Relaxed structures from a DFT study of Hf(NMe2)4 adsorbed on amorphous Si3N4 with 4.3 F and 4.3 NH per nm²

They can include metastable forms and reference structures, such as a clean host or a free molecule. Learned potentials proposed many of the starting structures, and made any amorphous part.

A slab (C8F5H42HfN45Si31), relaxed in r2SCAN+rVV10 with the first 39 atoms held:
132
Lattice="10.7284 0 0 0.5929 10.8538 0 0 0 33" pbc="T T F"
H 2.188 4.547 5
H 5.754 2.33 5.18
H 10.494 4.261 5.169
H 3.997 7.335 5.398
H 6.981 8.052 5.417
H 3.483 2.948 5.589
H 6.258 10.457 5.727
H 5.228 4.859 5.786
Si 1.007 4.577 5.898
H 1.956 8.568 6.009
H 10.335 1.802 6.179
N 3.734 6.919 6.282
Si 5.192 1.868 6.478
N 3.711 2.662 6.536
N 8.811 6.255 6.483
H 2.967 10.382 6.474
N 5.474 0.144 6.553
H 8.732 0.884 6.606
H 11.187 8.916 6.608
N 0.959 6.191 6.706
Si 7.428 7.49 6.714
N 8.138 0.096 6.828
Si 4.791 5.75 6.882
Si 2.231 7.385 6.867
N 10.335 8.554 7.019
N 1.193 3.546 7.276
Si 10.277 6.88 7.401
N 3.258 10.443 7.433
Si 10.619 2.415 7.501
N 6.178 6.616 7.522
Si 6.697 0.455 7.707
N 6.376 2.136 7.84
Si 2.889 3.427 7.774
Si 9.291 9.658 7.783
Si 8.696 4.95 7.914
N 7.897 8.588 7.904
N 9.094 3.269 7.985
N 3.942 4.813 8.137
N 2.371 7.853 8.543
Si 2.251 0.8 8.613
N 0.532 1.134 8.585
Si 3.472 9.27 8.645
Si 7.491 3.037 8.815
N 9.787 5.965 8.787
N 7.272 4.747 8.888
N 3.076 2.272 9
N 4.971 8.636 9.002
Si 6.624 8.929 9.02
Si 6.415 6.206 9.214
N 9.7 10.446 9.333
N 7.126 10.535 9.342
Si 3.923 5.096 9.826
N 3.384 10.57 9.807
Si 10.569 0.21 9.962
Si 1.972 7.098 10.108
N 7.013 7.614 10.101
N 5.01 6.288 10.237
N 2.298 5.352 10.279
N 7.767 2.45 10.418
Si 10.02 5.765 10.447
Si 8.447 10.294 10.506
Si 3.637 2.459 10.628
N 4.641 3.797 10.642
Si 4.706 7.95 10.64
N 11.103 7.066 10.711
N 10.485 4.124 10.819
N 1 9.718 10.867
N 4.706 1.256 11.21
Si 9.403 2.764 11.216
N 3.041 7.987 11.152
N 10.447 1.386 11.267
Si 1.418 4.259 11.322
Si 4.282 10.715 11.282
Si 10.65 8.559 11.44
N 8.965 8.845 11.381
Si 6.421 1.719 11.454
N 8.708 6.026 11.524
Si 7.927 7.511 11.513
N 2.189 2.734 11.564
H 4.978 4.086 11.554
N 5.177 9.29 11.651
N 7.266 0.302 11.855
H 6.081 9.461 12.064
Si 1.242 1.424 12.203
Si 2.251 9.209 12.247
N 2.278 0.044 12.336
H 8.597 5.374 12.288
F 6.31 2.713 12.695
F 8.952 3.078 12.718
H 7.59 0.068 12.781
F 1.37 4.975 12.763
F 7.043 7.577 12.846
N 0.75 8.474 12.982
H 0.879 7.482 13.212
H 10.117 10.609 13.541
H 2.883 6.666 13.588
H 4.547 7.269 13.552
F 0.776 1.834 13.67
C 3.575 7.372 14.048
N 3.083 8.761 13.958
H 5.024 9.644 13.998
H 9.582 5.788 14.526
C 9.723 10.777 14.543
C 4.103 9.628 14.584
H 8.661 10.462 14.565
H 9.151 1.006 14.726
H 3.733 10.647 14.678
H 9.253 7.485 14.944
H 3.724 7.093 15.101
H 0.893 4.75 15.192
C 9.738 6.567 15.288
Hf 1.209 8.643 15.304
N 0.43 6.782 15.516
N 10.481 10.05 15.531
H 4.337 9.242 15.579
C 1.079 5.549 15.92
H 2.16 5.676 15.996
H 9.224 6.237 16.202
H 1.549 0.231 16.708
H 0.712 5.205 16.898
H 8.908 10.086 16.944
C 9.973 10.351 16.861
N 2.225 9.006 17.04
H 9.466 0.57 17.088
C 2.566 10.365 17.414
H 3.655 10.525 17.442
H 10.518 9.795 17.624
H 2.473 7.04 17.741
C 2.768 8.061 17.99
H 3.869 8.099 18.023
H 2.177 10.611 18.413
H 2.411 8.268 19.01

A slab (C8F5H42HfN45Si31), relaxed in r2SCAN+rVV10 with the first 39 atoms held:
132
Lattice="10.7284 0 0 0.5929 10.8538 0 0 0 33" pbc="T T F"
H 2.188 4.547 5
H 5.754 2.33 5.18
H 10.494 4.261 5.169
H 3.997 7.335 5.398
H 6.981 8.052 5.417
H 3.483 2.948 5.589
H 6.258 10.457 5.727
H 5.228 4.859 5.786
Si 1.007 4.577 5.898
H 1.956 8.568 6.009
H 10.335 1.802 6.179
N 3.734 6.919 6.282
Si 5.192 1.868 6.478
N 3.711 2.662 6.536
N 8.811 6.255 6.483
H 2.967 10.382 6.474
N 5.474 0.144 6.553
H 8.732 0.884 6.606
H 11.187 8.916 6.608
N 0.959 6.191 6.706
Si 7.428 7.49 6.714
N 8.138 0.096 6.828
Si 4.791 5.75 6.882
Si 2.231 7.385 6.867
N 10.335 8.554 7.019
N 1.193 3.546 7.276
Si 10.277 6.88 7.401
N 3.258 10.443 7.433
Si 10.619 2.415 7.501
N 6.178 6.616 7.522
Si 6.697 0.455 7.707
N 6.376 2.136 7.84
Si 2.889 3.427 7.774
Si 9.291 9.658 7.783
Si 8.696 4.95 7.914
N 7.897 8.588 7.904
N 9.094 3.269 7.985
N 3.942 4.813 8.137
N 2.371 7.853 8.543
Si 2.257 0.801 8.614
N 0.536 1.129 8.578
Si 3.477 9.27 8.643
Si 7.491 3.037 8.81
N 9.789 5.964 8.789
N 7.271 4.743 8.885
N 3.08 2.273 9.003
N 4.974 8.642 9.024
Si 6.636 8.922 9.039
Si 6.419 6.202 9.209
N 9.7 10.438 9.338
N 7.13 10.535 9.344
Si 3.918 5.102 9.825
N 3.402 10.571 9.807
Si 10.57 0.209 9.955
Si 1.953 7.091 10.103
N 7.058 7.582 10.069
N 5.011 6.292 10.235
N 2.287 5.35 10.274
N 7.771 2.455 10.412
Si 10.011 5.768 10.454
Si 8.444 10.314 10.517
Si 3.646 2.464 10.632
N 4.637 3.809 10.644
Si 4.671 7.941 10.636
N 11.089 7.077 10.719
N 10.48 4.124 10.813
N 1.005 9.719 10.865
N 4.726 1.268 11.218
N 10.46 1.389 11.248
Si 9.405 2.759 11.212
N 3.019 7.963 11.154
Si 1.412 4.255 11.319
Si 4.319 10.718 11.269
Si 10.63 8.576 11.435
N 8.942 8.858 11.402
Si 6.447 1.737 11.47
Si 7.91 7.513 11.511
N 2.194 2.734 11.566
H 4.982 4.097 11.553
N 8.721 6.039 11.555
N 5.239 9.291 11.591
N 7.368 0.378 11.871
Si 1.247 1.417 12.181
Si 2.27 9.209 12.232
N 2.303 0.045 12.329
H 8.576 5.363 12.291
H 5.635 9.189 12.512
F 6.305 2.753 12.692
F 8.959 3.08 12.713
F 1.353 4.955 12.767
F 6.992 7.541 12.827
H 8.089 10.823 12.784
N 0.726 8.507 12.987
H 0.898 7.532 13.245
F 0.749 1.792 13.65
H 4.189 6.999 13.588
H 2.465 6.694 13.736
N 3.045 8.76 13.92
C 3.275 7.313 14.112
H 4.293 10.45 14.205
H 5.143 8.883 14.274
H 7.825 9.813 14.327
C 4.216 9.415 14.523
H 8.299 1.188 14.624
H 10.064 6.665 14.645
H 8.737 8.371 14.75
C 8.551 9.404 15.05
Hf 0.885 9.27 15.105
N 9.772 10.174 15.115
H 2.555 0.996 15.203
H 3.407 7.087 15.175
C 8.896 0.711 15.415
H 0.441 5.498 15.371
H 9.82 1.282 15.505
C 10.578 6.402 15.574
H 4.13 9.395 15.614
N 0.695 7.486 16.041
H 8.029 9.381 16.021
C 2.165 0.873 16.21
H 9.806 6.14 16.311
N 1.849 10.609 16.282
H 8.328 0.81 16.354
H 1.653 1.81 16.476
H 3.013 0.756 16.901
H 2.01 6.205 17.078
C 1.407 7.11 17.245
H 2.086 7.904 17.562
H 11.171 9.753 17.618
C 1.203 10.547 17.586
H 0.094 0.634 17.825
H 0.721 6.896 18.078
H 1.922 10.337 18.39

A slab (C8F5H42HfN45Si31), relaxed in r2SCAN+rVV10 with the first 39 atoms held:
132
Lattice="10.7284 0 0 0.5929 10.8538 0 0 0 33" pbc="T T F"
H 2.188 4.547 5
H 5.754 2.33 5.18
H 10.494 4.261 5.169
H 3.997 7.335 5.398
H 6.981 8.052 5.417
H 3.483 2.948 5.589
H 6.258 10.457 5.727
H 5.228 4.859 5.786
Si 1.007 4.577 5.898
H 1.956 8.568 6.009
H 10.335 1.802 6.179
N 3.734 6.919 6.282
Si 5.192 1.868 6.478
N 3.711 2.662 6.536
N 8.811 6.255 6.483
H 2.967 10.382 6.474
N 5.474 0.144 6.553
H 8.732 0.884 6.606
H 11.187 8.916 6.608
N 0.959 6.191 6.706
Si 7.428 7.49 6.714
N 8.138 0.096 6.828
Si 4.791 5.75 6.882
Si 2.231 7.385 6.867
N 10.335 8.554 7.019
N 1.193 3.546 7.276
Si 10.277 6.88 7.401
N 3.258 10.443 7.433
Si 10.619 2.415 7.501
N 6.178 6.616 7.522
Si 6.697 0.455 7.707
N 6.376 2.136 7.84
Si 2.889 3.427 7.774
Si 9.291 9.658 7.783
Si 8.696 4.95 7.914
N 7.897 8.588 7.904
N 9.094 3.269 7.985
N 3.942 4.813 8.137
N 2.371 7.853 8.543
Si 2.252 0.8 8.616
N 0.532 1.13 8.587
Si 3.475 9.271 8.642
Si 7.493 3.035 8.812
N 9.792 5.958 8.784
N 7.27 4.742 8.885
N 3.08 2.27 8.999
N 4.973 8.644 9.023
Si 6.634 8.923 9.036
Si 6.42 6.203 9.21
N 9.701 10.435 9.347
N 7.131 10.533 9.342
Si 3.92 5.107 9.824
N 3.393 10.567 9.808
Si 10.566 0.215 9.973
Si 1.95 7.098 10.106
N 7.062 7.586 10.064
N 5.01 6.299 10.237
N 2.291 5.359 10.275
N 7.775 2.447 10.413
Si 10.008 5.765 10.447
Si 8.441 10.313 10.522
Si 3.647 2.469 10.626
N 4.643 3.811 10.635
Si 4.661 7.947 10.634
N 11.079 7.08 10.704
N 10.486 4.13 10.824
N 0.985 9.726 10.902
N 4.72 1.269 11.214
Si 9.408 2.765 11.221
N 3.011 7.98 11.161
N 10.464 1.397 11.268
Si 1.419 4.266 11.326
Si 4.308 10.72 11.274
N 8.937 8.859 11.425
Si 6.438 1.741 11.464
H 4.985 4.096 11.546
N 8.697 6.023 11.524
Si 7.908 7.507 11.507
Si 10.627 8.561 11.459
N 2.202 2.747 11.559
N 5.236 9.292 11.591
N 7.356 0.381 11.877
Si 1.26 1.435 12.197
Si 2.235 9.226 12.241
N 2.298 0.051 12.326
H 8.604 5.378 12.296
H 5.654 9.175 12.5
F 6.296 2.763 12.682
F 8.953 3.091 12.718
F 1.374 4.985 12.767
F 6.991 7.546 12.825
H 7.932 10.756 12.763
N 0.753 8.438 12.994
H 0.904 7.438 13.168
H 2.947 6.704 13.508
H 4.595 7.329 13.562
F 0.803 1.88 13.655
H 9.503 10.061 13.944
C 3.604 7.401 14.028
N 3.07 8.777 13.965
H 4.939 9.845 14.072
H 9.213 0.936 14.165
H 9.293 6.06 14.276
H 9.109 7.824 14.316
C 4.001 9.709 14.624
H 3.542 10.69 14.724
C 9.711 10.832 14.691
C 9.36 6.95 14.921
H 3.706 7.065 15.064
Hf 1.141 8.72 15.273
H 8.248 0.049 15.363
N 10.924 10.506 15.416
N 10.675 7.077 15.508
H 4.263 9.339 15.614
H 0.278 4.996 15.657
H 8.578 6.848 15.688
H 10.754 1.656 15.904
C 10.998 5.897 16.288
C 10.651 0.68 16.391
H 1.254 5.996 16.747
H 0.865 0.454 16.895
H 4.213 7.791 16.879
N 2.226 8.484 16.993
H 10.261 5.727 17.088
H 9.866 0.768 17.158
C 3.444 8.027 17.613
H 10.986 9.023 17.598
C 1.219 8.707 18.028
H 3.271 7.117 18.209
H 3.86 8.781 18.299
H 1.022 7.792 18.604
H 1.526 9.497 18.728

A slab (C8F5H42HfN45Si31), relaxed in r2SCAN+rVV10 with the first 39 atoms held:
132
Lattice="10.7284 0 0 0.5929 10.8538 0 0 0 33" pbc="T T F"
H 2.188 4.547 5
H 5.754 2.33 5.18
H 10.494 4.261 5.169
H 3.997 7.335 5.398
H 6.981 8.052 5.417
H 3.483 2.948 5.589
H 6.258 10.457 5.727
H 5.228 4.859 5.786
Si 1.007 4.577 5.898
H 1.956 8.568 6.009
H 10.335 1.802 6.179
N 3.734 6.919 6.282
Si 5.192 1.868 6.478
N 3.711 2.662 6.536
N 8.811 6.255 6.483
H 2.967 10.382 6.474
N 5.474 0.144 6.553
H 8.732 0.884 6.606
H 11.187 8.916 6.608
N 0.959 6.191 6.706
Si 7.428 7.49 6.714
N 8.138 0.096 6.828
Si 4.791 5.75 6.882
Si 2.231 7.385 6.867
N 10.335 8.554 7.019
N 1.193 3.546 7.276
Si 10.277 6.88 7.401
N 3.258 10.443 7.433
Si 10.619 2.415 7.501
N 6.178 6.616 7.522
Si 6.697 0.455 7.707
N 6.376 2.136 7.84
Si 2.889 3.427 7.774
Si 9.291 9.658 7.783
Si 8.696 4.95 7.914
N 7.897 8.588 7.904
N 9.094 3.269 7.985
N 3.942 4.813 8.137
N 2.371 7.853 8.543
Si 2.265 0.799 8.618
N 0.54 1.137 8.561
Si 3.483 9.263 8.639
Si 7.497 3.031 8.815
N 9.796 5.958 8.79
N 7.269 4.738 8.884
N 3.083 2.27 9.003
N 4.98 8.643 9.036
Si 6.64 8.918 9.036
Si 6.419 6.198 9.211
N 7.102 10.532 9.345
N 9.639 10.509 9.318
Si 3.923 5.099 9.827
N 3.424 10.566 9.811
Si 10.521 0.254 9.892
Si 1.955 7.072 10.109
N 7.059 7.578 10.064
N 5.008 6.295 10.241
N 2.295 5.341 10.281
N 7.793 2.441 10.413
Si 10.02 5.751 10.457
Si 8.42 10.33 10.527
Si 3.655 2.457 10.634
N 4.641 3.805 10.639
Si 4.69 7.948 10.644
N 0.956 9.679 10.623
N 11.097 7.055 10.745
N 10.497 4.108 10.826
N 3.025 7.996 11.147
N 4.744 1.272 11.227
Si 9.421 2.744 11.227
N 10.475 1.358 11.255
Si 1.428 4.245 11.343
Si 4.375 10.708 11.269
Si 10.633 8.566 11.441
N 8.952 8.855 11.379
Si 6.467 1.738 11.481
H 5.002 4.09 11.542
N 8.71 6.02 11.53
Si 7.921 7.507 11.5
N 2.203 2.71 11.568
N 5.268 9.273 11.631
N 7.364 0.375 11.899
Si 2.129 9.362 11.857
Si 1.265 1.398 12.202
H 8.625 5.396 12.321
N 2.922 10.847 12.31
H 5.436 9.148 12.627
F 6.33 2.811 12.652
F 8.981 3.058 12.727
F 1.403 4.933 12.786
F 7.023 7.527 12.82
H 7.89 10.735 12.794
N 0.862 8.784 12.882
H 0.971 8.086 13.604
F 0.792 1.77 13.669
H 4.253 3.142 13.992
H 3.905 7.784 14.008
H 9.911 10.85 14.009
H 3.265 1.741 14.42
H 9.054 8.517 14.38
H 8.314 1.357 14.507
H 5.57 7.529 14.541
C 8.623 0.348 14.783
C 3.979 2.465 14.812
C 4.618 7.971 14.83
H 2.736 10.006 14.86
N 8.065 10.319 14.907
H 6.542 3.353 15.032
N 4.762 9.379 15.117
C 8.495 8.963 15.214
N 5.141 1.793 15.349
H 7.635 8.306 15.397
H 3.467 3.068 15.577
C 3.513 9.933 15.631
H 9.193 0.403 15.724
H 4.235 7.421 15.703
Hf 6.199 10.714 15.691
C 6.138 2.728 15.839
H 3.066 0.101 16.013
H 9.141 8.93 16.105
H 6.986 2.198 16.293
H 3.126 9.334 16.468
H 5.722 3.391 16.611
H 6.3 8.371 17.474
N 6.345 10.465 17.712
H 5.758 1.614 18.341
C 6.371 9.125 18.264
C 5.812 0.607 18.757
H 7.297 8.929 18.826
H 5.53 8.954 18.953
H 6.741 0.532 19.343
H 4.976 0.496 19.465

The free adsorbate (C8H24HfN4), relaxed in r2SCAN+rVV10:
37
C8H24HfN4
Hf -0.017 -0.015 -0.008
C 1.056 -0.424 2.929
N 0.788 0.447 1.808
C 1.123 1.825 2.103
H 2.12 -0.412 3.21
H 0.484 -0.127 3.822
H 0.785 -1.454 2.691
H 0.567 2.204 2.975
H 0.88 2.475 1.255
H 2.195 1.95 2.321
C 1.32 -0.741 -2.659
N 1.432 0.032 -1.438
C 2.694 0.735 -1.363
H 1.366 -0.099 -3.552
H 2.129 -1.481 -2.75
H 0.37 -1.282 -2.688
H 2.766 1.301 -0.431
H 2.815 1.442 -2.197
H 3.549 0.043 -1.398
C 0.047 -2.97 0.152
N -0.873 -1.856 0.039
C -2.247 -2.287 -0.064
H 1.084 -2.615 0.203
H -0.02 -3.649 -0.711
H -0.138 -3.568 1.057
H -2.911 -1.425 -0.155
H -2.408 -2.93 -0.943
H -2.56 -2.865 0.818
C -2.409 1.663 0.542
N -1.421 1.374 -0.48
C -1.594 2.2 -1.652
H -2.246 1.039 1.429
H -2.367 2.713 0.869
H -3.433 1.47 0.188
H -0.832 1.965 -2.397
H -2.581 2.048 -2.114
H -1.514 3.271 -1.411
